CoCuAuAgSn4 (space group Cm)
functional: GGA-PBEsol
average of the 8 shortest interatomic distances from the Cu site: 2.676 Å